gaseous Ga(iPr)2, name: diisopropylgallium / CCSD(T)//ωB97X-D3(BJ) (remark: not checked against measurements) / vertical ionization energy: 6.58 eV / adiabatic ionization energy: 5.70 eV / vertical electron affinity: 0.80 eV / adiabatic electron affinity: 1.19 eV / anion vertical detachment energy: 1.44 eV
4H-SiC in P6₃mc, #186, point defect Ca_Si, on the quasi-cubic site of Si, net spin 1 μB at charge +1 and 2 μB at charge 0 / DFT-HSE06 (remark: the spin is unsure; may be a broken-symmetry spin state; such barriers missed their lab check, and real ones can be far lower) / Marcus capture barrier (hole capture at charge 0): 0.05 eV
w-GaN:Sb with Sb at 4.17% of cation sites, stress-free, one quasi-random Ga46Sb2N48 cell / r2SCAN+rVV10 (remark: not checked against measurements) / static permittivity perpendicular to c (at fixed strain): 11.29 / static permittivity along c (at fixed strain): 12.56
alpha-Al2O3 in R-3c, C on Al's site next to interstitial H, charge +2, C1 symmetry, local vibrational mode: the 3rd highest of 6 / RPBE at r2SCAN's lattice (remark: its lab check passed, but had no case like this; may depend on the cell's size and k-points) / harmonic wavenumber: 1456 cm-1
gaseous Sn(SiCl3)Cl3 / ωB97X-D3(BJ) / dipole moment: 2.45 D
elementary step BH₂F* + * → BH₂* + F* on W(110) / non-spin-polarized r2SCAN+rVV10//rev-vdW-DF2 (remark: the same calculation in rev-vdW-DF2 missed its lab check; these minima needn't be the lowest) / forward barrier from the local minimum just before the transition state: 0.503 eV / reverse barrier from the local minimum just after the transition state: 0.576 eV
(100) silicon with a 2×1 dimer reconstruction and every dimer atom singly F-terminated, etch step (*Si)2(*SiF)SiF + H2O(g) → (*Si)2SiF(OH) + *SiHF (H2O breaking the Si-Si dimer bond), 1.18 nm² cell / HSE06-D3(BJ)//r2SCAN+rVV10 (remark: its k-points omit Γ, so the gap may be too wide) / calculated gap of the thin slab with its surface states (before the step): 1.88 eV / highest occupied level of the slab (before the step, relative to vacuum): -7.12 eV / lowest unoccupied level of the slab (before the step, relative to vacuum): -5.24 eV / calculated gap of the thin slab with its surface states (at the transition state): 1.84 eV / calculated gap of the thin slab with its surface states (with the products adsorbed): 1.92 eV
adlayer of TiCp on Si-terminated C49-TiSi2(021) (axes a < c < b), 1.36 nm² cell / optB88-vdW//rev-vdW-DF2 (remark: not checked against measurements; lies above a mixture of thinner and denser layers in rev-vdW-DF2) / mean formation energy per adsorbate (3.7 per nm², against Ti(s), CH4(g) and H2(g)): 3.73 eV
HfO₂ with the monoclinic P21/c structure, Gd acceptors on 12.5% of the cation sublattice, O-site vacancies (3.12%) providing charge compensation, clamped to the polar phase's (111) plane at +2% biaxial strain, in its own lowest orientation, one quasi-random Hf28Gd4O62 cell / r2SCAN+rVV10 / mean Born effective charge of Gd: 3.99 e / mean Born effective charge of Hf: 5.10 e / mean Born effective charge of O: -2.56 e
corundum-type Ga₂O₃, point defect Gd_Ga, with the pure elements as reservoirs / r2SCAN with HSE06 band edges (remark: the guest's 4f shell is frozen; not checked against measurements) / formation energy with Fermi level in mid gap: -2.56 eV / most stable charge with Fermi level in mid gap: 0.00 e
aqueous Si-O scission with HF₂⁻ as the etching species (Si(OSiH₃)₂(OH)-OSiH₃ cluster for SiO₂), 3 further explicit waters, etchant at 1 mol/L, associative path / ωB97M-V/C-PCM//B3LYP-D4 (remark: this method missed its lab check) / Gibbs energy of the product complex relative to the separated reactants (25 °C): 26.3 kJ/mol
amorphous InGaZnO4 of low density (5.53 g/cm³), Zn atom (with a share of the trapped electrons; neighbours O at 2.00, 2.07 and 2.21 Å; nearest metal Zn at 2.49 Å; 4.1 Å from the defect) at interstitial H (charge -1; as a hydroxyl; nearest metals Ga at 2.4 Å, Zn at 2.5 Å, Zn at 2.5 Å, Zn at 2.9 Å and Ga at 3.1 Å) / DFT-r2SCAN (remark: a learned potential made the glass; it may ionize in a larger cell; metals trap two of the electrons, and in HSE06 such forms are almost never as stable as charge +1; includes a lasting rearrangement of the glass) / gain of s electrons in the atom's sphere (relative to the same atom without the defect): 0.12
wurtzite GaN in P6₃mc, #186, point defect Cr_Ga, net spin 2 μB at charge +1 and 3 μB at charge 0 / DD-r2SCAN / mass-weighted displacement ΔQ between the charge states (+1/0): 1.30 amu^½ Å / largest displacement of an atom between the charge states (+1/0): 0.17 Å
the reaction CH3CHCH2* → CH2CHCH2* + H* on Ir(211) precovered with 3.7 O per nm², 1.09 nm² cell / RPBE//rev-vdW-DF2 (remark: the barrier may be too high, as the path starts above the reactants' lowest state; any barrier to entering the layer is left out) / energy of the transition state relative to the gas-phase reactant: 0.24 eV
β-Si₃N₄, point defect Ti_Si, charge -2, spin 1, about Cs symmetry, nucleus: Ti with 5 N at 1.96 to 2.67 Å, part of the defect and with the most spin / PBEsol on HSE06 geometries / net spin on the atom (in its Voronoi cell): 1.269 electrons
ZnS in F4̄3m, #216, intrinsic stacking fault (ISF) on (111), under 3% tensile strain along the plane's normal, counting the work against that constant stress / HSE06 on r2SCAN geometries / step in an electron's potential energy across the fault (going towards the cation face): 0.024 eV
the gas-phase reaction AlEt2Cl + H2O → AlEt2(OH) + HCl / r2SCAN-D4//PBE0-D3(BJ) (remark: not checked against measurements) / reaction enthalpy at 298 K: 31.0 kJ/mol
isolated Cu adatom on Mo(110) whose top layer contains Au at a fraction of 1/4 / r2SCAN+rVV10 (remark: the added element's arrangement is assumed) / distance to the nearest Mo atom (at its lowest site): 2.53 Å / height above the clean surface's outermost atom (at its lowest site): 1.46 Å / Bader charge (at its lowest site): -0.18 e / magnitude of its Hirshfeld spin moment (at its lowest site): 0.00 μB
hydroxylated bixbyite In₂O₃(111) surface bearing 3.4 bridging OH/nm², after 2.3 OH/nm² were substituted by Br, removal of one surface atom as InBr3(g), 1.78 nm² cell / rev-vdW-DF2//r2SCAN+rVV10 (remark: not checked against measurements; an upper bound) / removal energy (at the easiest site found, with any ligands taken from the surface): 7.43 eV
ScAl in Pm3̄m, #221, diffusion of interstitial oxygen / RPBE + harmonic transition-state theory on rescaled r2SCAN geometries and vibrations (remark: not checked against measurements) / log10 of the diffusivity in m²/s (100 °C): -31.5 / log10 of the diffusivity in m²/s (400 °C): -20.2 / log10 of the diffusivity in m²/s (800 °C): -15.1 / activation energy of diffusion (Arrhenius slope at 400 °C): 1.86 eV / log10 of the diffusion prefactor D0 in m²/s (400 °C): -6.3
fluorinated monoclinic HfO2(001), with 7.6 bridging F per nm², surface Hf atom (bonded to 4 O and 2 F, and to O of the adsorbate; 1.0 Å below the adsorbate-free surface's top heavy atom) beside intact adsorbed MeOH, coverage 0.95 per nm² / r2SCAN ΔSCF on r2SCAN+rVV10 geometries (remark: its lab check passed, but had no case like this; one of several forms of this termination; the surface is metastable, as it has a lower form; its calibration, in a metal, may not carry over; less sure for a transition metal in a compound) / core-level Hf 4f7/2 binding energy (from the vacuum level of the adsorbate-free surface, calibrated to one measured line): 22.71 eV
first transition state for cleavage of the Si–N bond in the SiCN cluster model Si(OH)₃-NHSi(CH₃)₃ by OH⁻ in aqueous solution, 3 further explicit waters, etchant at 1 mol/L, associative path; at this point: Si-O forms / ωB97M-V/SMD//B3LYP-D4 / Si-N Wiberg bond order (bond to the leaving group): 0.74 / intrinsic atomic orbital charge on the central Si: 1.84 e / intrinsic atomic orbital charge on the leaving N: -1.17 e / Si-O Wiberg bond order (forming bond): 0.22
gas-phase reaction InH2Ph → InH + C6H6 / PBE0-D3(BJ) (remark: not checked against measurements) / reaction enthalpy at 298 K: -12.1 kJ/mol / reaction entropy at 298 K and 1 bar: 116 J/(mol K)
rutile TiO2 in P42/mnm, C on O's site / DD-RSH-CAM (remark: this charge state isn't settled) / distance from the C atom to its nearest neighbour, O (charge +6): 1.26 Å / displacement of the C atom from the lattice site (charge +6): 2.22 Å / distance from the C atom to its nearest neighbour, Ti (charge -2): 1.88 Å / displacement of the C atom from the lattice site (charge -2): 0.02 Å
N on O's site in amorphous In-Ga oxide (In:Ga = 1:5), at an O site originally bonded to Ga at 1.80 Å, Ga at 1.85 Å, Ga at 1.95 Å / HSE06 (relaxed in HSE06) (remark: a learned potential made the glass; not checked against measurements, and a related check on crystals missed; one site in one model) / effective correlation energy U: 1.07 eV
[Co(NH₃)₃(OH)(H₂O)₂]²⁺ in aqueous solution, octahedral, singlet / ωB97M-V/SMD//B3LYP-D4 with 12 explicit outer waters / total intrinsic atomic orbital charge on the outer waters: 0.26 e
Ir(CH₂CHCH₂)(ads) → Ir(ads) + CH₂CHCH₂(ads) on IrSi(011) (Si termination, axis order b < a < c) / rev-vdW-DF2 (remark: this method missed its lab check; the surface itself rearranges; the barrier may be far too high, as the path may not begin at the reactant's lowest pose) / activation barrier from the adsorbed reactant: 1.58 eV
amorphous-phase W₄₈Si₁₂N₄₀, melt-quenched / DFT-PBEsol (remark: a learned potential made the glass) / density of states at the Fermi level: 0.40 states/(eV atom)
CsCl-type RuAl(110) / about 10 Å of melt-quenched Ta2N / CsCl-type RuAl(110) junction, the lowest in energy of 3 small samples, listed from the bottom up, close-packed rows parallel / DFT-r2SCAN (remark: this method missed its lab check; a learned potential made the glass; the film has at least partly crystallized; it has moments that may be an artifact) / rigid work of separation (at the weakest rigid cut): 4.26 J/m² / relaxed work of separation (at the weakest rigid cut): 4.08 J/m² / rigid work of separation (between the lower RuAl and the Ta2N): 5.41 J/m² / rigid work of separation (between the Ta2N and the upper RuAl): 4.97 J/m²
a-GaZnO (Ga:Zn = 2:1), Ga atom (bonded to 4 O at 1.83 to 1.92 Å), defect-free, quenched sample 2 / LAK on r2SCAN geometries (remark: such values missed their lab check; a learned potential made the glass) / quadrupole coupling C_Q of ⁷¹Ga: 34.0 MHz
H_fcc/Ru(0001) at θ_H = 1, P atom (bonded to 3 H, and to Ru of the surface) of intact adsorbed PH3, coverage 0.99 per nm² / r2SCAN+rVV10 / bond length P-H: 1.41 Å / bond length P-Ru (to the surface): 2.29 Å / height above the adsorbate-free surface's top heavy atom: 2.6 Å
an isolated pair of neutral B and Mo atoms, lowest electronic state found, spin-unrestricted / scalar-relativistic MP2 (remark: unlike r2SCAN's) / net number of unpaired spins (0.9 Å apart): 1 / net number of unpaired spins (1.2 Å apart): 1 / net number of unpaired spins (1.6 Å apart): 1